Within PBEsol, the (21-30) surface of Nb4BAs3 (P63/mmc) is found to have a work function of 4.2 eV.
Within HSE06, LaInS2 (R-3m) is found to have a calculated band gap of 2.0 eV.
Within r2SCAN, As1 Cs1 Mo1 O8 Ti1 (P1̄, No. 2) is found to have a density of 3.75 g/cm³ and a cohesive energy of 5.28 eV/atom.
Within HSE06, metaboric acid (Cc, No. 9) is found to have a calculated least direct gap of 9.40 eV.